a 6-atom Mo cluster on Ir(111), unreacted with the surface
functional: RPBE
remark: the same calculation in r2SCAN+rVV10 missed its lab check
energy of the heaped or upright form less the flat-lying form: 0.55 eV

aqueous half-reaction [Pt(OH)6]²⁻ + 2 H⁺ + 2 e⁻ ⇌ [Pt(OH)4]²⁻ + 2 H2O
functional: ωB97M-V/C-PCM//B3LYP-D4 with no outer waters
remark: the same calculation in ωB97M-V/SMD missed its lab check
standard reduction potential E° versus the standard hydrogen electrode: 0.80 V

conversion of adsorbed CH3C and adsorbed oxygen into adsorbed CH2C and adsorbed OH on Rh(211)
functional: r²SCAN+rVV10//rev-vdW-DF2
remark: the same calculation in rev-vdW-DF2 missed its lab check; the slab's lower magnetic state isn't used
activation energy relative to the separately adsorbed reactants: 0.83 eV

surface reaction NbCl(ads) → Nb(ads) + Cl(ads) on Si-terminated NbSi2(10-12)
functional: harmonic transition-state theory on rev-vdW-DF2
remark: this method missed its lab check on barriers
log10 k_fwd (s⁻¹) at 200 °C: -0.6
log10 k_fwd (s⁻¹) at 300 °C: 1.6
log10 k_fwd (s⁻¹) at 400 °C: 3.2

wurtzite-structure AlN with 41.7% of its cation sites occupied by Sc, fully relaxed, one Al28Sc20N48 SQS, lowest unconstrained polarization switching pathway found for 48 f.u.
functional: PBEsol
remark: not checked against measurements; its saddle is one of uniform reversal
polarization switching barrier: 14.6 meV per formula unit

w-ZnO with 4.17% Ge and 4.17% compensating vacancies on the cation sublattice, no applied stress, one SQS realization with cell contents Zn44Ge2O48, uniformly poled (one domain)
functional: PBEsol
remark: the same calculation in r2SCAN+rVV10 missed its lab check; the gap is narrow, which makes responses unsure
piezoelectric coefficient d33: 12.7 pm/V
piezoelectric coefficient d31: -6.4 pm/V
piezoelectric coefficient d15: -13.5 pm/V
clamped-film piezoelectric coefficient d33,f along c: 6.48 pm/V

Pb-doped tetragonal (P42/nmc) HfO2 with Pb on 6.25% of cation sites and compensating vacancies on 3.12% of O sites, zero stress, one Hf30Pb2O62 special quasirandom structure (SQS)
functional: LDA
remark: not checked against measurements; the tetragonal cell is distorted, and is tetragonal only on average
⟨ε_∞⟩: 5.25

amorphous InGaZnO4 quenched at 270 K/ps, Zn atom (bonded to 4 O; 3.81 Å from the defect) at interstitial H (charge +1; as a hydroxyl; nearest metals Ga at 2.5 Å, In at 2.7 Å, Zn at 3.0 Å, In at 3.2 Å and Ga at 3.6 Å)
functional: HSE06 on r²SCAN geometries
remark: such values missed their lab check; a learned potential made the glass
C_Q(⁶⁷Zn): -24.1 MHz

TiSi2 (space group Fddd), Ti vacancy, with a the shortest axis and c the longest
functional: PBEsol + dilute-defect thermodynamics with r²SCAN vibrations
remark: the same calculation in r2SCAN missed its lab check on diffusion in compounds
log10 c_eq (per lattice site) at 400 °C, stoichiometric composition: -17.5
log10 of the equilibrium defect concentration per lattice site at 400 °C with 0.2 at.% excess Si: -7.1
log10 of the equilibrium defect concentration per lattice site at 400 °C with 0.2 at.% excess Ti: -27.2

the gas-phase dissociative ionization e⁻ + AsI2 → AsI⁺ + I + 2 e⁻
functional: PBE0-D3(BJ)//ωB97X-D3(BJ)
remark: not checked against measurements
thermochemical threshold at 0 K: 10.53 eV

gas-phase reaction TaEtCl4 → TaCl4 + Et
functional: a collision-limit estimate on ωB97M-V//PBE0-D3(BJ)
remark: not checked against measurements
log10(k∞,max/s⁻¹) at 200 °C: -2.9
log10(k∞,max/s⁻¹) at 300 °C: 1.0
log10(k∞,max/s⁻¹) at 400 °C: 3.8

elementary step SiN(CH3)2* + * → N(CH3)2* + Si* on Mo(110)
functional: optB88-vdW//rev-vdW-DF2
remark: the same calculation in rev-vdW-DF2 missed its lab check
activation energy from the adsorbed reactant: 0.53 eV